Cs2Na2Mg4As3P in I4mm, tetragonal, under 4 GPa by HSE12s -> calculated smallest direct gap 1.784 eV